First-principles data

compound & symmetry & case & functional & remark & result \\
\hline
Ga$_{2}$SeS & R3m & two-dimensional structure, 1-layer slab & DFT-LDA & doubtful & ionization energy 5.97 eV \\
Al$_{2}$Ga$_{5}$PAs$_{6}$ & Cm & substitutional tellurium impurity at the arsenic site (Te$_\text{As}$) (site 5 of 6), on 1 of 18 sublattice sites & LAK & doubtful: it includes the strain energy of another functional's geometry & substitution energy 1.48 eV \\
Mo$_{2}$NbS$_{6}$ & Cm & two-dimensional structure, 2-layer slab & DFT-LDA & - & density of states within about 0.2 eV of the Fermi level 0.436 states/eV per atom \\
Zn$_{4}$HgCd$_{3}$Se$_{8}$ & R3m & - & DFT (PBE) & - & density 5.572 g/cm³; mean distance to the nearest neighbour 2.534 Å; lattice constant a 8.424 Å; lattice constant c 20.82 Å; mean distance from Cd to its 4 nearest neighbours 2.648 Å; mean distance from Hg to its 4 nearest neighbours 2.671 Å \\
RuRhO4 & P21/c & (001) surface, 5.1 Å film & MACE-MPA-0 (machine-learned potential) & - & surface energy 1.17 J/m2 \\
RuPt & P-6m2 & (11-20) surface, 8.2 Å film & vdW-DF-cx & - & density of states within about 0.2 eV of the Fermi level 1.448 states/eV per atom \\
Ga$_{3}$P$_{2}$Sb & P3m1 & - & DFT-LDA & - & lattice constant a 3.972 Å; lattice constant c 9.759 Å; density 4.893 g/cm³; mean distance to the nearest neighbour 2.377 Å; shortest distance between two atoms 2.322 Å \\
(11$\bar{2}$0) Al$_{2}$GaSb$_{3}$ surface & P3m1 & 6.5-Å-thick slab & DFT (PBE) & doubtful: it includes the strain energy of another functional's geometry & surface energy 0.56 J/m2 \\
(11$\bar{2}$0) GaInPSb surface & P3m1 & 4.2-Å-thick slab & DFT (PBE) & doubtful: it includes the strain energy of another functional's geometry & surface energy 0.19 J/m2 \\
HgCdAsI & R3m & - & DFT (PBE) & - & calculated band gap 0.00 eV \\
La$_{2}$Cl$_{3}$I$_{3}$ & Amm2 & - & DFT (PBEsol) & - & calculated widest gap near the Fermi level 1.789 eV; calculated gap between filled and empty levels 1.789 eV \\
(010) MoTi$_{3}$N$_{2}$ surface & Imm2 & 4.1-Å-thick slab & r2SCAN meta-GGA & - & mean distance to the nearest neighbour 2.012 Å; distance between the film's outermost nuclei 2.519 Å; shortest distance between two atoms 1.973 Å \\
Ga2NAs & R3m & (11-20) surface, 7.2 Å film & DFT (PBEsol) & - & mean distance to the nearest neighbour 2.039 Å; distance between the film's outermost nuclei 6.386 Å; shortest distance between two atoms 1.879 Å \\
TiNbGe4 & F222 & (110) surface, 6.6 Å film & DFT (PBE) & - & density of states within about 0.2 eV of the Fermi level 0.527 states/eV per atom \\
VMnP & P4/nmm & (100) surface, 8.7 Å film & WC & doubtful & work function 4.40 eV \\
GaInSc$_{2}$O$_{6}$ & R3 & neutral gallium monovacancy (V$_\text{Ga}$), 40-atom supercell, referenced to the pure elements & MACE-MPA-0 (machine-learned potential) & - & defect formation energy 7.80 eV \\
Ni2InBi & Pmn21 & (100) surface, 4.1 Å film & DFT (PBE) & - & work function 3.97 eV \\
β-Y2Si2O7 & C2/m & Al substituting for Si, 1 in 6 & DFT (PBE) & - & calculated widest gap near the Fermi level 4.837 eV; calculated gap between filled and empty levels 0.058 eV \\
CuO & P42/mmc & (101) surface, 5.1 Å film & DFT (PBE) & - & surface energy 0.47 J/m2 \\
(100) NiAuLi$_{2}$O$_{4}$ surface & I$\bar{4}$m2 & 10.8-Å-thick slab & PW91 & - & density of states within about 0.2 eV of the Fermi level 0.426 states/eV per atom \\
BaPbSn2O6 & Pmm2 & - & LAK & - & calculated band gap 1.86 eV \\
Bi2Te3-type In2Te3 & R-3m & sheet, 2 layers & PBE+D3(BJ) & - & mean distance to the nearest neighbour 2.936 Å; height between the outermost atoms 16.31 Å; mean spacing of the layers 9.395 Å \\
TeSe & C2 & (100) surface, 16.7 Å film & DFT (PBE) & - & ionization energy 5.18 eV \\
MgKP & Cmme & biaxially strained by -4.5% in the ordered crystal's own (110) plane & DFT (PBEsol) & - & lattice constant a 5.970 Å; lattice constant b 6.383 Å; lattice constant c 7.185 Å \\